DFT results

| formula | space group | case | method | remark | result | expt. |
|---|---|---|---|---|---|---|
| BaSr2RhO5 | Immm | (010) surface, 11.9 Å film | r²SCAN | - | E_vac − EF 3.86 eV | - |
| sinoite (Si2N2O) | - | - | LDA | - | formation energy from the elements -2.00 eV atom⁻¹ | formation enthalpy = -887.5 kJ/mol, or -1.84 eV/atom (sinoite, 298.15 K) |
| (1 0 0)-oriented SrAg2SbAs surface | P4/nmm | d_slab = 9.2 Å | PBEsol | - | specific surface energy 0.68 J m-2 | - |
| (11-20)-oriented Ta4SnC2P surface | P-6m2 | d_slab = 4.9 Å | PBEsol | - | E_vac − EF 3.94 eV | - |
| Ca2RuZn3 | R-3m | Ca_Ru⁰ defect, 24-atom host supercell | LDA | - | near-Fermi-level density of states (DOS, window half-width ≈ 0.4 eV) 0.566 states/eV per atom | - |
| 4H-ZnS | - | Ge_Zn defect (site 2 of 2), 1 out of 16 | HSE06 | - | ΔE_sub 2.77 eV | - |
| Ti4Nb3Pt2 | P-3m1 | - | r²SCAN-L | - | near-Fermi-level density of states (DOS, window half-width ≈ 0.2 eV) 0.609 states/eV per atom | - |
| Y4PdCu2Zn | - | thin film exposing the (11-20) face, ≈7-Å-thick layer, film plane {110} in the underlying cubic frame, outermost Cu exchanged for Au | r²SCAN | - | E_vac − EF 3.43 eV | - |
| BaLa2Co | R3m | Ru_Co defect, 1 out of 7 | HISS | - | near-Fermi-level density of states (DOS, window half-width ≈ 0.4 eV) 0.826 states/eV per atom | - |
| HfTe5 | Cm | - | r²SCAN-L | doubtful: it includes the strain energy of another functional's geometry | formation energy from the elements -0.43 eV atom⁻¹ | - |
| Si4PN3 | C2/m | - | r²SCAN | - | optical absorption threshold at 10 per micron 2.085 eV; reflectivity R(λ = 589 nm) 27.50 %; refractive index n (λ = 589 nm) 3.119; 589 nm extinction coefficient 0.492; refractive index n (λ = 193 nm) 2.531; 193 nm extinction coefficient 1.356 | - |
| stannite Cu2ZnGeSe4 | I-42m | Rh_Ge defect, 1 out of 4 | r²SCAN | doubtful: a missing or small moment may come from starting with too little spin, or none | computed energy gap between occupied and unoccupied states 0.000 eV | - |
| Zr2Co2Sn | - | thin film exposing the (100) face, ca. 11 Å thick, in the ordered crystal's own setting, outermost Co sites occupied by Fe | HISS | - | near-Fermi-level density of states (DOS, window half-width ≈ 0.2 eV) 0.294 states/eV per atom; spin polarisation near the Fermi level 48.73 %; largest on-site spin moment 3.142 μB | - |
| Hf2Zr3Se4Te6 | Cm | - | r²SCAN+D3(BJ) | - | average interlayer spacing 6.603 angstrom | - |
| PdNiGeSi | Pmn21 | - | PBEsol | - | near-Fermi-level density of states (DOS, window half-width ≈ 0.2 eV) 0.273 states/eV per atom | - |
| (10-10)-oriented Hf6AgSb2 surface | P-62m | d_slab = 6.7 Å | HSE06 | doubtful: it includes the strain energy of another functional's geometry | specific surface energy 1.78 J m-2 | - |